| formula | symmetry | case | method | D(E) averaged from about 0.4 eV below to about 0.4 eV above EF [states/eV per atom] |
|---|---|---|---|---|
| Zr5TaN6 | Pm | S substituting for N (next to 1 Ta and 5 Zr), 1 in 12 | OFR2 | 0.354 |